{"compound": "monoclinic ZrO2", "space_group": "P21/c", "system": "Sr on Zr's site next to Ta on Zr's site, charge -2, spin 1/2, about C1 symmetry, nucleus: O with 1 Zr at 1.99 Å, 1 Ta at 2.00 Å and 1 Sr at 2.44 Å, 2.0 Å from the atom with the most spin", "method": "r2SCAN on HSE06 geometries", "atomic spin population (Voronoi partitioning) [electrons]": 0.030}
{"compound": "m-HfO2", "system": "Ba_Hf-Ba_Hf associate, charge -1, spin 1/2, about C1 symmetry, nucleus: Hf with 7 O at 2.07 to 2.32 Å, 3.79 Å from the atom with the most spin", "method": "r2SCAN on HSE06 geometries", "remark": "this charge is never the stable one", "atomic spin population (Voronoi partitioning) [electrons]": 0.011}